DFT results

Within DFT-PBE, YbMg2Bi2 (space group P-3m1) (+1.2% biaxial strain in the (0001) plane) is found to have a strain along the (0001) plane normal of -0.629 %.
Within SevenNet-l3i5+D3(BJ) (machine-learned potential), ZrPtP₂F₂ (space group Pm) (remark: doubtful: it relaxed to a cell whose proportions differ from the given one's by over 8%; without LO-TO splitting) is found to have a highest-frequency Γ mode without LO–TO splitting of 563 cm^-1.